Simulation summary

[r2SCAN+rVV10] Ba3MgTe2S3 in P63/mcm, (11-20) surface: surface energy = 0.5 J/m2
[r²SCAN] cubic LaLuCu2(110) slab in Fm-3m: surface energy = 0.9 J/m2
[r2SCAN+rVV10] orthorhombic KCaI3(011) slab in Cmcm: surface energy = 0.3 J/m2
[r²SCAN] orthorhombic LiPN2(210) slab in Pna21 (remark: may be polar): surface energy = 2.3 J/m2
[r2SCAN+rVV10] tetragonal LiAgO2(110) slab in I4122, another cut (remark: may be polar): surface energy = 1.6 J/m2
[r²SCAN] hexagonal AcAlSi(10-11) slab in P-6m2: surface energy = 0.9 J/m2
[r2SCAN+rVV10] rhombohedral Li2Ce4N4S3(0001) slab in R3m: surface energy = 0.3 J/m2
[r²SCAN] tetragonal TbRh2Si2(001) slab in I4/mmm, another cut: surface energy = 1.8 J/m2
[r2SCAN+rVV10] orthorhombic Li2Ba3HfSi3(001) slab in Pmmn: surface energy = 0.4 J/m2
[r2SCAN+rVV10] cuprite Cu2O(110) slab: surface energy = 1.2 J/m2
[r²SCAN] HfZr2 in P6/mmm, (30-31) surface: surface energy = 2.1 J/m2
[PBE] orthorhombic IrBe(021) slab in Cmcm: surface energy = 2.3 J/m2
[PBE] BaNiAs in P63/mmc, (11-20) surface, no spin: surface energy = 0.7 J/m2
[r2SCAN+rVV10] LaPt3B in P4mm, (001) surface: surface energy = 1.7 J/m2
[r²SCAN] rhombohedral SnMo6S8(10-11) slab in R-3: surface energy = 0.4 J/m2
[r2SCAN+rVV10] hexagonal LuAuSi(0001) slab in P-6m2: surface energy = 1.8 J/m2
[r2SCAN+rVV10] orthorhombic BaNH(110) slab in Ibam: surface energy = 0.4 J/m2
[r²SCAN] tetragonal CuZnS2(201) slab in P-4m2: surface energy = 0.6 J/m2
[r²SCAN] trigonal YCu2PbP2(0001) slab in P-3m1: surface energy = 0.4 J/m2
[r²SCAN] rhombohedral LiMgF3(01-12) slab in R3c: surface energy = 0.9 J/m2
[r²SCAN] DyIrSi3 in I4mm, (213) surface: surface energy = 1.4 J/m2
[r2SCAN+rVV10] rhombohedral LiBi3O6(0001) slab in R3 (remark: may be polar): surface energy = 0.8 J/m2
[r²SCAN] tetragonal IrPtSnP(001) slab in I4mm: surface energy = 0.2 J/m2
[r²SCAN] cubic Sc2OsIr(311) slab in Fm-3m, another cut: surface energy = 2.5 J/m2
[PBE] cubic PtBe2(331) slab in Fd-3m: surface energy = 1.7 J/m2
[r2SCAN+rVV10] NiSi2 in Fm-3m, (111) surface, no spin: surface energy = 1.4 J/m2
[rev-vdW-DF2] monoclinic Cu2HfBr6(110) slab in C2/m: surface energy = 0.1 J/m2
[PBE] cubic Sr3Pb(100) slab in Pm-3m: surface energy = 0.5 J/m2
[r2SCAN+rVV10] cubic Ba3AuN(211) slab in Pm-3m: surface energy = 0.3 J/m2
[r²SCAN] tetragonal BaGa2Si2(103) slab in I4/mmm: surface energy = 0.3 J/m2
[r2SCAN+rVV10] orthorhombic BaMg2Pt(130) slab in Cmcm: surface energy = 0.8 J/m2
[r²SCAN] rhombohedral MgHfN2(10-14) slab in R-3m: surface energy = 1.4 J/m2